DFT results

CaTiSiO5 (C2/c), F on O's site, site 4e at 0 0.07 0.25 by r2SCAN with HSE06 band edges (remark: further charges may be stable; Its formation energy is below zero at every Fermi level, so either the crystal takes up this defect in bulk, or a competing phase that would limit it isn't listed) -> (+/0) CTL above the VBM 3.88 eV, (+/0) CTL below the CBM 0.81 eV
trigonal CBTS (P3₁21, No. 152), substitutional nitrogen impurity at the sulfur site, 6c position, (x, y, z) = (0.11, 0.77, 0.5) by r2SCAN with HSE06 band edges -> (0/-) CTL above the VBM 0.79 eV, (0/-) CTL below the CBM 0.82 eV